optB88-vdW run on cubic AlIrTcTa (No. 216) finished: DOS within ~0.4 eV of E_F = 0.077 states/eV per atom
PBEsol run on trigonal CrRuTlO6 (No. 162) finished: DOS within ~0.4 eV of E_F = 0.611 states/eV per atom, spin polarisation near the Fermi level = 29.81 %, maximum local spin moment = 1.498 μ_B
r2SCAN run on Ga2Al6P6BiSb (Cm) (remark: doubtful: the average over energy may be far from the value at the Fermi level itself, and can even change the other way) finished: DOS within ~0.4 eV of E_F = 0.069 states/eV per atom
PBEsol run on cubic Mo9Ta3W4 (No. 221) finished: DOS within ~0.4 eV of E_F = 0.446 states/eV per atom
PBEsol run on tetragonal Pd2Ni9Fe (No. 123) finished: DOS within ~0.4 eV of E_F = 1.241 states/eV per atom, spin polarisation near the Fermi level = -58.87 %, maximum local spin moment = 2.800 μ_B
r2SCAN+D3(BJ) run on trigonal Mo3NbSe7Te (No. 156) finished: DOS within ~0.4 eV of E_F = 0.249 states/eV per atom
HISS run on Mg2Y2Rh4SnSi3 (C2/m) finished: DOS within ~0.4 eV of E_F = 0.336 states/eV per atom
LDA run on orthorhombic Zn4CuIr3 (No. 63) finished: DOS within ~0.4 eV of E_F = 0.437 states/eV per atom